Relaxed structures from a DFT study of Al(CH3)2Cl adsorbed on Al/Ni-terminated NiAl(110) precovered with 3.0 Me-amd per nm²

They can include metastable forms and reference structures, such as a clean host or a free molecule. Learned potentials proposed many of the starting structures, and made any amorphous part.

A slab (Al57C22ClH51N10Ni56), relaxed in rev-vdW-DF2 with the first 56 atoms held:
197
Lattice="14.112 0 0 -4.704 11.6418 0 0 0 27.5" pbc="T T F"
Ni 0 0 6
Ni 7.056 0 6
Al 4.704 0.832 6
Al 11.76 0.832 6
Ni 2.352 1.663 6
Ni 9.408 1.663 6
Al 0 2.495 6
Al 7.056 2.495 6
Ni 4.704 3.326 6
Ni 11.76 3.326 6
Al 2.352 4.158 6
Al 9.408 4.158 6
Ni 0 4.989 6
Ni 7.056 4.989 6
Al -2.352 5.821 6
Al 4.704 5.821 6
Ni 2.352 6.652 6
Ni 9.408 6.652 6
Al 0 7.484 6
Al 7.056 7.484 6
Ni -2.352 8.316 6
Ni 4.704 8.316 6
Al 2.352 9.147 6
Al 9.408 9.147 6
Ni 0 9.979 6
Ni 7.056 9.979 6
Al -2.352 10.81 6
Al 4.704 10.81 6
Ni 3.528 0 8.037
Ni 10.584 0 8.037
Al 1.176 0.832 8.037
Al 8.232 0.832 8.037
Ni 5.88 1.663 8.037
Ni 12.936 1.663 8.037
Al 3.528 2.495 8.037
Al 10.584 2.495 8.037
Ni 1.176 3.326 8.037
Ni 8.232 3.326 8.037
Al -1.176 4.158 8.037
Al 5.88 4.158 8.037
Ni 3.528 4.989 8.037
Ni 10.584 4.989 8.037
Al 1.176 5.821 8.037
Al 8.232 5.821 8.037
Ni -1.176 6.652 8.037
Ni 5.88 6.652 8.037
Al 3.528 7.484 8.037
Al 10.584 7.484 8.037
Ni 1.176 8.316 8.037
Ni 8.232 8.316 8.037
Al -1.176 9.147 8.037
Al 5.88 9.147 8.037
Ni -3.528 9.979 8.037
Ni 3.528 9.979 8.037
Al 1.176 10.81 8.037
Al 8.232 10.81 8.037
Al 11.746 0.82 10.004
Al 4.72 0.854 10.012
Ni 9.382 1.653 10.002
Al -0.02 2.485 10.013
Al 7.045 2.496 10.029
Al 0.009 7.498 10.03
Ni -2.369 8.3 10.044
Ni 4.707 8.3 10.028
Al 9.393 9.139 10.041
Al 2.365 9.16 10.006
Ni 0.036 10.009 9.989
Ni 7.073 9.974 10.036
Al -2.335 10.822 10.02
Al 4.705 10.809 10.023
Ni 2.351 1.663 10.083
Ni 11.76 3.356 10.077
Al 2.359 4.172 10.065
Al 9.426 4.185 10.073
Ni -0.017 4.993 10.145
Ni 7.025 4.983 10.068
Al 4.706 5.838 10.065
Al 11.723 5.809 10.125
Ni 2.335 6.662 10.05
Ni 9.405 6.655 10.122
Al 7.032 7.466 10.063
Ni 2.363 11.64 10.128
Ni 9.404 11.634 10.13
Ni 4.706 3.361 10.169
Ni 3.611 0.032 11.891
Ni 5.89 1.631 11.903
Ni 12.895 1.638 11.876
Ni 1.128 3.266 11.876
Ni 8.22 3.28 11.893
Ni -1.141 6.721 11.904
Ni 8.217 8.32 11.947
Ni 1.23 8.404 11.902
Ni -3.505 9.972 11.861
Ni 3.52 9.98 11.896
Ni 5.885 11.613 11.903
Al 10.55 2.431 12.042
Ni 3.515 5.071 11.961
Al -1.116 9.21 12.05
Al 8.151 5.815 12.129
Ni 5.821 6.664 12.107
Al 5.873 9.15 12.105
Ni 10.51 4.999 12.197
Al 3.518 7.518 12.165
Al 1.178 0.787 12.344
Al 3.513 2.502 12.254
Al -1.202 4.13 12.315
Al 1.144 5.848 12.309
Al 10.595 7.534 12.284
Al 5.88 4.16 12.361
Al 8.234 10.802 12.405
Al 8.25 0.804 12.459
Al 1.197 10.836 12.523
H 1.486 3.303 14.044
N 3.54 3.07 14.117
H 3.283 0.293 14.204
N 5.798 3.436 14.199
N -0.797 4.043 14.245
N 10.417 5.191 14.183
N 0.444 5.993 14.182
N 10.843 7.449 14.193
H 1.251 7.917 14.22
H -3.076 9.505 14.23
N 1.193 0.288 14.265
H 12.527 2.103 14.279
H 9.789 3.223 14.339
H 7.846 3.608 14.271
N 8.154 0.534 14.423
N 8.446 11.069 14.36
H 10.164 1.086 14.512
N 1.427 11.013 14.488
Al 5.512 7.254 14.628
H 4.557 9.808 14.561
H 6.469 10.452 14.556
H -0.248 9.792 14.696
C 4.673 3.146 14.834
C 2.301 3.429 14.779
C -1.002 2.772 14.935
C -0.162 5.027 14.886
C 10.662 6.304 14.86
C 0.919 7.147 14.938
H 8.017 7.908 14.855
C -3.1 8.671 14.948
C 2.476 0.238 14.957
C 7.017 3.481 14.979
C 10.115 4.03 14.999
C -4.569 11.497 14.973
H -0.041 2.278 15.132
H 2.343 4.481 15.09
C 2.461 11.588 15.108
C 9.332 0.89 15.205
H 7.833 6.189 15.207
H 3.405 8.633 15.195
C 4.476 8.893 15.164
C 7.318 10.7 15.202
C 0.479 10.307 15.338
C 7.367 7.174 15.362
H 7.193 2.558 15.545
H 0.112 7.584 15.545
H -2.153 8.689 15.522
H -2.113 10.937 15.503
H 10.987 3.674 15.561
H 1.778 6.898 15.587
H 10.174 8.843 15.645
H 2.629 1.062 15.669
H 2.052 2.811 15.658
H 9.311 4.226 15.727
H 6.999 4.34 15.672
H 9.179 1.786 15.831
H 7.536 9.819 15.827
H 9.635 0.063 15.861
H 12.571 2.863 15.89
H 7.009 11.526 15.861
Cl 4.345 5.898 16.006
H 0.979 9.553 15.966
H -0.08 10.986 16.003
H 4.797 9.108 16.203
C 4.706 2.784 16.297
H 5.116 1.763 16.384
C -0.077 5.07 16.394
C 10.695 6.31 16.371
H 7.352 7.38 16.45
C -4.536 11.513 16.485
C 2.543 11.541 16.619
H 3.71 2.798 16.748
H 0.971 5.139 16.723
H 11.05 5.359 16.781
H -0.582 5.971 16.772
H 9.679 6.491 16.761
H -2.77 7.109 16.753
H 1.084 0.319 16.879
H 13.426 0.453 16.866
H 5.344 3.464 16.872
H -0.535 4.2 16.87
H 9.473 10.5 16.905
H 3.102 10.642 16.929
H 7.769 0.773 17.024
H 1.554 11.494 17.083

A slab (Al57C22ClH51N10Ni56), relaxed in rev-vdW-DF2 with the first 56 atoms held:
197
Lattice="14.112 0 0 -4.704 11.6418 0 0 0 27.5" pbc="T T F"
Ni 0 0 6
Ni 7.056 0 6
Al 4.704 0.832 6
Al 11.76 0.832 6
Ni 2.352 1.663 6
Ni 9.408 1.663 6
Al 0 2.495 6
Al 7.056 2.495 6
Ni 4.704 3.326 6
Ni 11.76 3.326 6
Al 2.352 4.158 6
Al 9.408 4.158 6
Ni 0 4.989 6
Ni 7.056 4.989 6
Al -2.352 5.821 6
Al 4.704 5.821 6
Ni 2.352 6.652 6
Ni 9.408 6.652 6
Al 0 7.484 6
Al 7.056 7.484 6
Ni -2.352 8.316 6
Ni 4.704 8.316 6
Al 2.352 9.147 6
Al 9.408 9.147 6
Ni 0 9.979 6
Ni 7.056 9.979 6
Al -2.352 10.81 6
Al 4.704 10.81 6
Ni 3.528 0 8.037
Ni 10.584 0 8.037
Al 1.176 0.832 8.037
Al 8.232 0.832 8.037
Ni 5.88 1.663 8.037
Ni 12.936 1.663 8.037
Al 3.528 2.495 8.037
Al 10.584 2.495 8.037
Ni 1.176 3.326 8.037
Ni 8.232 3.326 8.037
Al -1.176 4.158 8.037
Al 5.88 4.158 8.037
Ni 3.528 4.989 8.037
Ni 10.584 4.989 8.037
Al 1.176 5.821 8.037
Al 8.232 5.821 8.037
Ni -1.176 6.652 8.037
Ni 5.88 6.652 8.037
Al 3.528 7.484 8.037
Al 10.584 7.484 8.037
Ni 1.176 8.316 8.037
Ni 8.232 8.316 8.037
Al -1.176 9.147 8.037
Al 5.88 9.147 8.037
Ni -3.528 9.979 8.037
Ni 3.528 9.979 8.037
Al 1.176 10.81 8.037
Al 8.232 10.81 8.037
Al 4.713 0.842 10.02
Al 11.765 0.815 10.008
Ni 9.4 1.627 10.036
Ni 2.378 1.69 10.01
Al -0.004 2.487 10.035
Al 7.059 2.485 10.041
Al 9.403 4.137 10
Al 2.36 4.174 10.034
Ni 7.046 4.949 10.017
Al 4.706 5.822 10.025
Ni 2.368 6.691 10.008
Al 7.044 7.45 10.015
Al 2.363 9.155 10.009
Ni 7.047 9.936 10.035
Ni 0.022 10.005 10.007
Al 4.712 10.796 10.046
Ni -4.692 11.61 10.034
Ni 4.701 3.342 10.145
Ni 11.776 3.325 10.078
Ni -0.027 4.992 10.108
Al -2.329 5.825 10.142
Ni 9.43 6.649 10.081
Al -0.016 7.475 10.088
Ni 4.712 8.298 10.146
Al 9.445 9.146 10.117
Al -2.37 10.787 10.081
Ni 2.355 11.636 10.126
Ni -2.367 8.284 10.187
Ni 3.568 0.089 11.906
Ni 12.923 1.595 11.922
Ni 5.875 1.666 11.902
Ni 8.248 3.289 11.923
Ni 1.175 3.361 11.901
Ni 10.48 4.902 11.926
Ni 3.565 5.045 11.918
Ni 5.863 6.597 11.927
Ni 8.123 8.258 11.898
Ni 1.265 8.394 11.917
Ni 3.515 9.955 11.898
Ni 5.909 11.614 11.916
Al 1.194 0.891 12.042
Al 10.568 2.442 12.112
Al 8.172 5.776 12.109
Al 1.259 5.861 12.081
Al -1.089 9.23 12.052
Al 8.22 10.779 12.089
Ni -1.102 6.647 12.183
Ni -3.48 9.984 12.209
Al -1.202 4.11 12.321
Al 10.545 7.44 12.312
Al 8.242 0.803 12.386
Al 3.522 2.544 12.414
Al 5.899 4.13 12.421
Al 5.851 9.126 12.436
Al 1.185 10.844 12.443
Al 3.544 7.494 12.501
N -0.835 6.487 14.159
N 10.295 7.594 14.233
N -3.573 9.896 14.197
N 8.171 0.426 14.338
H 12.655 2.142 14.329
H 1.512 2.712 14.325
N -1.135 4.199 14.263
H 1.83 0.212 14.385
H 10.259 0.502 14.363
N 3.571 3.031 14.355
N 5.791 3.704 14.366
H 10.317 5.509 14.357
H 0.354 8.207 14.434
N 5.755 8.902 14.399
H 7.767 9.456 14.421
N 1.279 11.289 14.378
H 7.877 3.765 14.462
N 3.772 7.671 14.463
H -0.742 10.791 14.45
H 2.119 6.407 14.631
H -1.389 8.458 14.638
C -0.567 7.75 14.836
C -0.887 5.367 14.879
C 10.314 8.774 14.876
C 7.076 0.071 15.019
C 12.824 2.972 15.037
C 4.652 3.44 15.021
C 10.096 6.375 15.006
C -3.463 11.13 14.968
C 9.421 0.605 15.074
C 2.294 2.963 15.061
C 7.012 3.858 15.143
C 4.768 8.312 15.086
C 6.947 9.306 15.141
C 0.047 11.125 15.141
H -4.451 11.59 15.166
C 2.786 6.986 15.29
H 9.051 6.269 15.356
H 9.498 1.608 15.531
H 2.008 3.932 15.506
H 4.401 0.436 15.579
H -0.389 2.712 15.624
H 7.082 4.855 15.627
H 11.958 3.013 15.72
H 6.816 10.257 15.694
H 2.288 2.188 15.85
H 7.275 8.526 15.847
H 7.119 3.061 15.908
H 10.764 6.319 15.881
H -0.464 7.662 15.929
H 2.155 7.684 15.869
H 0.142 10.375 15.948
H -2.939 10.992 15.929
H 4.855 11.481 15.854
H 3.255 6.274 15.993
H 9.833 3.922 16.39
C -0.639 5.39 16.376
C 10.097 8.812 16.374
C 7.06 0.137 16.53
C 4.619 3.619 16.522
H 0.364 5.786 16.597
C 4.78 8.353 16.598
H 9.528 7.944 16.724
H 9.553 9.715 16.676
H -0.709 4.39 16.811
H 5.165 4.527 16.819
H 6.116 0.57 16.887
H 7.887 0.733 16.928
H 3.598 3.691 16.91
H -1.366 6.032 16.897
H -3.047 8.814 16.907
H 5.103 2.765 17.026
H 5.183 7.417 17.019
H 3.762 8.475 16.991
H 5.396 9.174 16.978
H 2.425 10.766 16.965
C 9.842 3.808 17.485
H 10.132 2.771 17.713
H 10.632 4.475 17.867
Al 8.117 4.266 18.265
Cl 7.578 6.337 18.29
H 6.953 2.055 18.922
C 6.969 3.084 19.311
H 5.935 3.449 19.383
H 7.365 3.029 20.34

A slab (Al57C22ClH51N10Ni56), relaxed in rev-vdW-DF2 with the first 56 atoms held:
197
Lattice="14.112 0 0 -4.704 11.6418 0 0 0 27.5" pbc="T T F"
Ni 0 0 6
Ni 7.056 0 6
Al 4.704 0.832 6
Al 11.76 0.832 6
Ni 2.352 1.663 6
Ni 9.408 1.663 6
Al 0 2.495 6
Al 7.056 2.495 6
Ni 4.704 3.326 6
Ni 11.76 3.326 6
Al 2.352 4.158 6
Al 9.408 4.158 6
Ni 0 4.989 6
Ni 7.056 4.989 6
Al -2.352 5.821 6
Al 4.704 5.821 6
Ni 2.352 6.652 6
Ni 9.408 6.652 6
Al 0 7.484 6
Al 7.056 7.484 6
Ni -2.352 8.316 6
Ni 4.704 8.316 6
Al 2.352 9.147 6
Al 9.408 9.147 6
Ni 0 9.979 6
Ni 7.056 9.979 6
Al -2.352 10.81 6
Al 4.704 10.81 6
Ni 3.528 0 8.037
Ni 10.584 0 8.037
Al 1.176 0.832 8.037
Al 8.232 0.832 8.037
Ni 5.88 1.663 8.037
Ni 12.936 1.663 8.037
Al 3.528 2.495 8.037
Al 10.584 2.495 8.037
Ni 1.176 3.326 8.037
Ni 8.232 3.326 8.037
Al -1.176 4.158 8.037
Al 5.88 4.158 8.037
Ni 3.528 4.989 8.037
Ni 10.584 4.989 8.037
Al 1.176 5.821 8.037
Al 8.232 5.821 8.037
Ni -1.176 6.652 8.037
Ni 5.88 6.652 8.037
Al 3.528 7.484 8.037
Al 10.584 7.484 8.037
Ni 1.176 8.316 8.037
Ni 8.232 8.316 8.037
Al -1.176 9.147 8.037
Al 5.88 9.147 8.037
Ni -3.528 9.979 8.037
Ni 3.528 9.979 8.037
Al 1.176 10.81 8.037
Al 8.232 10.81 8.037
Al 4.713 0.843 10.02
Al 11.764 0.815 10.008
Ni 9.399 1.628 10.036
Ni 2.377 1.69 10.011
Al -0.005 2.487 10.035
Al 7.058 2.485 10.041
Al 9.403 4.138 10
Al 2.36 4.175 10.034
Ni 7.046 4.95 10.017
Al 4.705 5.822 10.025
Ni 2.367 6.691 10.008
Al 7.043 7.451 10.015
Al 2.363 9.156 10.008
Ni 7.046 9.936 10.035
Ni 0.022 10.005 10.008
Al 4.712 10.797 10.046
Ni -4.692 11.61 10.034
Ni 4.701 3.343 10.145
Ni 11.775 3.325 10.078
Ni -0.027 4.993 10.107
Al -2.329 5.825 10.142
Ni 9.43 6.65 10.081
Al -0.016 7.476 10.088
Ni 4.712 8.298 10.146
Al 9.444 9.146 10.118
Al -2.37 10.788 10.081
Ni 2.355 11.637 10.125
Ni -2.367 8.284 10.186
Ni 3.568 0.09 11.906
Ni 12.923 1.596 11.922
Ni 5.874 1.667 11.902
Ni 8.247 3.289 11.923
Ni 1.174 3.361 11.9
Ni 10.479 4.903 11.926
Ni 3.564 5.046 11.918
Ni 5.862 6.598 11.928
Ni 8.123 8.258 11.899
Ni 1.264 8.396 11.916
Ni 3.514 9.957 11.898
Ni 5.908 11.615 11.917
Al 1.193 0.892 12.041
Al 10.568 2.443 12.112
Al 8.171 5.776 12.108
Al 1.258 5.861 12.082
Al -1.092 9.231 12.052
Al 8.22 10.78 12.089
Ni -1.103 6.65 12.184
Ni -3.481 9.985 12.209
Al -1.202 4.111 12.32
Al 10.545 7.441 12.313
Al 8.241 0.804 12.388
Al 3.521 2.544 12.412
Al 5.897 4.13 12.422
Al 5.851 9.127 12.436
Al 1.184 10.846 12.444
Al 3.543 7.495 12.501
N -0.832 6.486 14.161
N 10.289 7.597 14.234
N -3.573 9.898 14.197
N 8.168 0.432 14.341
H 12.724 2.131 14.321
H 1.504 2.716 14.32
N -1.147 4.2 14.263
H 1.837 0.211 14.385
H 10.256 0.518 14.369
N 3.565 3.031 14.353
N 5.785 3.705 14.368
H 10.299 5.512 14.358
H 0.33 8.226 14.368
N 5.751 8.908 14.399
H 7.763 9.461 14.423
N 1.279 11.289 14.38
H 7.871 3.778 14.465
N 3.769 7.676 14.463
H -0.74 10.78 14.453
H 2.112 6.416 14.634
H -1.397 8.438 14.721
C -0.546 7.745 14.839
C -0.915 5.369 14.882
C 10.31 8.776 14.876
C 7.074 0.076 15.021
C 12.822 2.97 15.034
C 4.646 3.439 15.021
C 10.077 6.379 15.005
C -3.459 11.132 14.967
C 9.416 0.618 15.078
C 2.287 2.965 15.057
C 7.005 3.859 15.147
C 4.763 8.32 15.085
C 6.941 9.316 15.143
C 0.047 11.121 15.143
H -4.446 11.595 15.164
H 9.028 6.278 15.344
C 2.779 6.997 15.291
H 9.488 1.623 15.535
H 2.002 3.935 15.501
H 4.395 0.432 15.577
H 7.068 4.851 15.641
H -0.413 2.752 15.669
H 11.918 2.974 15.668
H 6.809 10.27 15.689
H 2.277 2.19 15.845
H 7.116 3.055 15.903
H 10.735 6.32 15.887
H -0.34 7.642 15.915
H 2.148 7.699 15.864
H 7.266 8.54 15.854
H -2.936 10.993 15.929
H 4.852 11.497 15.861
H 3.245 6.288 15.999
H 0.145 10.374 15.953
H 9.811 3.939 16.408
C -0.724 5.395 16.387
C 10.089 8.816 16.373
C 7.056 0.145 16.533
C 4.612 3.614 16.522
H 0.321 5.637 16.642
C 4.769 8.37 16.597
H 9.514 7.952 16.721
H 9.549 9.723 16.673
H -0.964 4.429 16.839
H 5.147 4.528 16.819
H 6.109 0.576 16.886
H 7.88 0.746 16.93
H 3.592 3.672 16.912
H -1.361 6.154 16.863
H -3.058 8.814 16.91
H 5.108 2.766 17.022
H 5.168 7.435 17.025
H 3.75 8.497 16.985
H 5.387 9.192 16.975
H 2.424 10.776 16.971
C 9.814 3.829 17.504
H 10.099 2.791 17.736
H 10.604 4.494 17.888
Al 8.088 4.297 18.275
Cl 7.562 6.372 18.294
H 6.904 2.096 18.93
C 6.929 3.125 19.32
H 5.899 3.5 19.39
H 7.324 3.066 20.349

A slab (Al57C22ClH51N10Ni56), relaxed in rev-vdW-DF2 with the first 56 atoms held:
197
Lattice="14.112 0 0 -4.704 11.6418 0 0 0 27.5" pbc="T T F"
Ni 0 0 6
Ni 7.056 0 6
Al 4.704 0.832 6
Al 11.76 0.832 6
Ni 2.352 1.663 6
Ni 9.408 1.663 6
Al 0 2.495 6
Al 7.056 2.495 6
Ni 4.704 3.326 6
Ni 11.76 3.326 6
Al 2.352 4.158 6
Al 9.408 4.158 6
Ni 0 4.989 6
Ni 7.056 4.989 6
Al -2.352 5.821 6
Al 4.704 5.821 6
Ni 2.352 6.652 6
Ni 9.408 6.652 6
Al 0 7.484 6
Al 7.056 7.484 6
Ni -2.352 8.316 6
Ni 4.704 8.316 6
Al 2.352 9.147 6
Al 9.408 9.147 6
Ni 0 9.979 6
Ni 7.056 9.979 6
Al -2.352 10.81 6
Al 4.704 10.81 6
Ni 3.528 0 8.037
Ni 10.584 0 8.037
Al 1.176 0.832 8.037
Al 8.232 0.832 8.037
Ni 5.88 1.663 8.037
Ni 12.936 1.663 8.037
Al 3.528 2.495 8.037
Al 10.584 2.495 8.037
Ni 1.176 3.326 8.037
Ni 8.232 3.326 8.037
Al -1.176 4.158 8.037
Al 5.88 4.158 8.037
Ni 3.528 4.989 8.037
Ni 10.584 4.989 8.037
Al 1.176 5.821 8.037
Al 8.232 5.821 8.037
Ni -1.176 6.652 8.037
Ni 5.88 6.652 8.037
Al 3.528 7.484 8.037
Al 10.584 7.484 8.037
Ni 1.176 8.316 8.037
Ni 8.232 8.316 8.037
Al -1.176 9.147 8.037
Al 5.88 9.147 8.037
Ni -3.528 9.979 8.037
Ni 3.528 9.979 8.037
Al 1.176 10.81 8.037
Al 8.232 10.81 8.037
Al 4.711 0.842 10.021
Al 11.767 0.819 10.01
Ni 9.403 1.628 10.04
Ni 2.375 1.688 10.012
Al -0.004 2.49 10.038
Al 7.059 2.485 10.04
Al 9.405 4.139 9.999
Al 2.358 4.172 10.036
Ni 7.046 4.948 10.018
Al 4.704 5.82 10.024
Ni 2.367 6.691 10.006
Al 7.044 7.452 10.014
Al 2.361 9.155 10.008
Ni 7.046 9.938 10.038
Ni 0.02 10.006 10.005
Al 4.711 10.797 10.048
Ni -4.691 11.617 10.036
Ni 4.701 3.342 10.145
Ni 11.775 3.326 10.074
Ni -0.029 4.992 10.111
Al -2.33 5.825 10.138
Ni 9.432 6.651 10.076
Al -0.017 7.477 10.084
Ni 4.71 8.296 10.145
Al 9.445 9.15 10.115
Al -2.374 10.787 10.084
Ni 2.354 11.636 10.127
Ni -2.371 8.283 10.191
Ni 3.561 0.09 11.906
Ni 12.927 1.605 11.931
Ni 5.876 1.668 11.899
Ni 8.252 3.291 11.918
Ni 1.174 3.362 11.91
Ni 10.483 4.903 11.925
Ni 3.564 5.043 11.919
Ni 5.863 6.594 11.922
Ni 8.129 8.264 11.892
Ni 1.26 8.392 11.916
Ni 3.508 9.953 11.899
Ni 5.913 11.618 11.917
Al -1.089 9.234 12.046
Al 1.193 0.893 12.053
Al 10.575 2.446 12.121
Al 8.176 5.782 12.1
Al 1.26 5.863 12.073
Al 8.224 10.787 12.088
Ni -1.107 6.652 12.175
Ni -3.486 9.97 12.221
Al -1.206 4.111 12.329
Al 10.537 7.434 12.325
Al 8.239 0.803 12.377
Al 3.525 2.547 12.421
Al 5.899 4.133 12.422
Al 5.846 9.126 12.415
Al 1.177 10.844 12.442
Al 3.539 7.494 12.495
N -0.858 6.536 14.149
N -3.593 9.877 14.212
N 8.168 0.401 14.318
H 10.26 0.43 14.348
H 1.542 2.842 14.344
N -1.095 4.241 14.28
N 10.299 7.573 14.254
H 1.75 0.215 14.397
H 12.595 2.203 14.436
N 3.617 3.002 14.363
N 5.829 3.707 14.361
H 7.893 4.024 14.421
H 10.338 5.487 14.369
H -1.367 8.547 14.447
N 5.773 8.864 14.372
H 7.782 9.433 14.365
H -0.774 10.884 14.43
N 1.263 11.309 14.371
N 3.78 7.654 14.457
H 2.095 6.435 14.622
H 0.362 8.208 14.634
C -0.648 7.807 14.833
C -0.826 5.422 14.87
C 10.304 8.754 14.893
C 7.073 0.065 15.008
C 4.717 3.378 15.026
C 10.127 6.349 15.027
C -3.511 11.113 14.986
C 9.421 0.543 15.056
C -1.231 3.048 15.087
C 2.35 2.953 15.087
C 7.056 3.903 15.127
C 4.802 8.262 15.069
C 6.981 9.248 15.099
C 0.026 11.166 15.132
H -4.51 11.541 15.204
C 2.797 6.966 15.283
H 9.092 6.228 15.402
H 9.517 1.54 15.526
H 4.415 0.475 15.6
H -0.312 2.749 15.624
H 2.152 3.886 15.644
H 6.854 10.169 15.694
H 2.289 2.098 15.787
H 7.293 3.034 15.764
H 12.05 3.16 15.832
H 7.013 4.806 15.767
H 7.335 8.44 15.76
H 4.836 11.416 15.833
H 3.259 6.209 15.943
H 10.818 6.293 15.886
H 2.205 7.66 15.908
H -0.813 7.753 15.922
H 0.093 10.387 15.914
H -2.967 10.989 15.938
C -0.463 5.445 16.34
C 10.086 8.798 16.391
C 7.095 0.106 16.521
C 4.729 3.453 16.536
H 0.314 6.189 16.55
C 4.882 8.242 16.58
H 9.73 3.542 16.735
H -0.081 4.472 16.663
H 9.55 7.912 16.746
H 9.51 9.684 16.686
H 6.113 0.379 16.925
H 7.839 0.816 16.9
H 5.545 2.839 16.943
H 4.922 4.487 16.868
H 5.384 7.322 16.93
H -3.059 8.839 16.924
H 2.644 10.752 16.926
H 3.791 3.115 16.985
H -1.334 5.689 16.973
H 3.883 8.258 17.033
H 5.449 9.095 16.967
Cl 11.832 0.507 17.684
C 10.049 3.548 17.788
Al 11.748 2.614 18.062
H 10.112 4.599 18.112
H 9.244 3.067 18.37
H 0.125 2.969 18.625
C -0.831 3.267 19.082
H -0.824 4.358 19.217
H -0.853 2.807 20.084
